DFT results

Within r2SCAN on HSE06 geometries, In on Hf's site next to Y on Hf's site in monoclinic HfO2 (P21/c) (charge -1, spin 1/2, about C1 symmetry, nucleus: O with 2 Hf at 2.14 to 2.18 Å, 1 In at 2.19 Å and 1 Y at 2.32 Å, 2.47 Å from the atom with the most spin) (remark: this charge is never the stable one; the sign means little, as η is near 1) is found to have a ¹⁷O NQCC of -1.91 MHz.
Within r2SCAN on HSE06 geometries, a H_i-Ga_Hf pair in ordered Hf0.5Zr0.5O2 (#7) (polar orthorhombic phase, Hf and Zr in alternate (001) planes, charge -1, spin 1/2, about C1 symmetry, nucleus: O with 1 Ga at 1.99 Å, 2 Zr at 2.17 to 2.21 Å and 1 Hf at 2.23 Å, 1.99 Å from the atom with the most spin) (remark: this charge is never the stable one; the sign means little, as η is near 1) is found to have a ¹⁷O NQCC of -1.46 MHz.
Within r2SCAN on HSE06 geometries, Y on Al's site next to Zn on Al's site in α-Al2O3 (R-3c) (charge +2, spin 3/2, about C1 symmetry, nucleus: O with 3 Al at 1.90 to 1.96 Å, 2.81 Å from the atom with the most spin) (remark: the ground state is unsure) is found to have a ¹⁷O NQCC of -9.41 MHz and an integrated spin magnetization in the atom's Voronoi volume of 0.612 electrons.